First-principles data

Calculations on BiMgCdAlTe2 (R3m) with r²SCAN+rVV10 (remark: with spin-orbit coupling) yield a signed distance to the hull of all other phases (positive above) of 61 meV atom⁻¹.